First-principles data

- bimolecular gas-phase exchange ZrF<sub>4</sub> + SiH<sub>2</sub>Cl<sub>2</sub> → ZrHF<sub>3</sub> + SiHCl<sub>2</sub>F: CCSD(T)//ωB97X-D3(BJ) (remark: not checked against measurements; its basis overbinds saddles with such heavy atoms, so the barrier is probably too low) transition-state enthalpy at 298 K (relative to the separated reactants, singlet path, step 1 of 2) 65.8 kJ/mol
- gas-phase ligand exchange Ir(acac)(cod) + AlI3 → Ir(cod)I + Al(acac)I2, acac: acetylacetonate, cod: 1,5-cyclooctadiene: ωB97M-V//ωB97X-D3(BJ) (remark: not checked against measurements) transition-state enthalpy at 298 K (relative to the separated reactants, singlet path, step 2 of 2) -128.1 kJ/mol
- gas-phase ligand exchange Rh(EtCp)(cod) + AlH3 → RhH(cod) + AlH2(EtCp), cod: 1,5-cyclooctadiene: ωB97M-V//ωB97X-D3(BJ) (remark: not checked against measurements; one step's saddle wasn't found in DFT) transition-state enthalpy at 298 K (relative to the separated reactants, singlet path, step 1 of 2) 12.6 kJ/mol
- gas-phase ligand exchange CoCp2 + Al(CH3)3 → Co(CH3)Cp + Al(CH3)2Cp: PW6B95-D3(BJ)//ωB97X-D3(BJ) (remark: not checked against measurements) transition-state enthalpy at 298 K (relative to the separated reactants, quartet path, step 1 of 2) 15.7 kJ/mol
- the gas-phase reaction Ru(C2H5)Cp(CO)2 + Si(OH)(OSiH3)3 → Ru(C2H5)(OH)(CO)2 + Si(OSiH3)3(cyclo[CHCHCHCHCH]), second reactant: a molecular model of a lone silanol; surface modeled: silica: r²SCAN-D4//ωB97X-D3(BJ) (remark: not checked against measurements; another of the model's groups binds in the highest saddle, which may lie too low) transition-state enthalpy at 298 K (relative to the separated reactants, singlet path, step 1 of 2) 137.3 kJ/mol
- gas-phase insertion MoHCp(CO)3 + SiF2 → Mo(SiHF2)Cp(CO)3: ωB97M-V//ωB97X-D3(BJ) (remark: this method missed its lab check on activation energies; part of the path wasn't followed, so the barrier may be higher) transition-state enthalpy at 298 K (relative to the separated reactants, singlet path) 102.4 kJ/mol
- gas-phase ligand exchange Ir(hfac)(CO)2 + Zn(C2H5)2 → Ir(C2H5)(CO)2 + Zn(C2H5)(hfac), hfac: hexafluoroacetylacetonate: ωB97M-V//ωB97X-D3(BJ) (remark: not checked against measurements; DFT didn't confirm the whole path; part of the path wasn't followed, so the barrier may be higher) transition-state enthalpy at 298 K (relative to the separated reactants, singlet path) 19.3 kJ/mol
- gas-phase ligand exchange PtH2(CH3)Cp + BH3 → PtH3Cp + BH2CH3: r²SCAN-D4//ωB97X-D3(BJ) (remark: not checked against measurements; a lower saddle may exist; part of the path wasn't followed, so the barrier may be higher) transition-state enthalpy at 298 K (relative to the separated reactants, singlet path) 45.7 kJ/mol